monoclinic Ga2Al4P5As (Cm, monoclinic), biaxially strained by +2% in the (001) plane | HSE06@PBE | theoretical direct band gap 2.411 eV
CsIF6 (R-3m) | HSE06 | theoretical direct band gap 5.266 eV | median of the optical transition energies 9.643 eV
P2S7 (P-1) | PBE0 | theoretical direct band gap 3.622 eV
orthorhombic KAsSe3 (Immm, orthorhombic), at the lattice parameters of KAsS3 | r2SCAN (remark: doubtful: the gap is so narrow that the bands may be crossed or inverted) | theoretical direct band gap 0.155 eV
rhombohedral HgMg4Se2Te3 (R3m, rhombohedral), under uniaxial strain of +1.6% in the [11-20] direction | evGW0@r2SCAN | theoretical direct band gap 1.801 eV
monoclinic BeSnPAs (Cc, monoclinic) | HSE06 | theoretical direct band gap 1.534 eV | Hill shear modulus 51.83 GPa | modulus of elasticity (Hill average) 126.3 GPa | isotropic Poisson ratio (VRH) 0.218 | vL (polycrystal) 5.561 km/s | transverse sound velocity vt of the polycrystalline aggregate 3.339 km/s
tetragonal zinc selenide (ZnSe) (P42/mnm, tetragonal), biaxially strained by -1.5% in the (100) plane | r2SCAN | theoretical direct band gap 2.040 eV [experiment: unstrained ZnSe (F-43m): band gap = 2.67 eV (300 K, direct)]
orthorhombic C12H8O4S4 (C2221, orthorhombic), (001) biaxial strain, ε∥ = +2.4%, ε⊥ = 0 | HSE06+D3(BJ) | theoretical direct band gap 2.620 eV